First-principles data

Within rSCAN, Ga incorporated on the Si sublattice (site 1 of 4) in Sn₃Ge₃Si₄ (Imm2, #44) (Ga doping level: 25%) is found to have a computed HOMO-LUMO gap of 0.000 eV.